DFT results

When an O atom (bonded to 1 In, 1 Ga and 2 Zn; 3.39 Å from the defect) at interstitial H (charge -1; as a hydroxyl; nearest metals Ga at 2.6 Å, In at 2.9 Å, In at 3.0 Å, Ga at 3.8 Å and Zn at 3.8 Å) in amorphous InGaZnO4 of low density (4.75 g/cm³) is calculated with HSE06 on r2SCAN geometries (remark: such values missed their lab check; a learned potential made the glass; metals trap two of the electrons, and in HSE06 such forms are almost never as stable as charge +1), the nuclear quadrupole coupling constant C_Q of ¹⁷O is 1.54 MHz.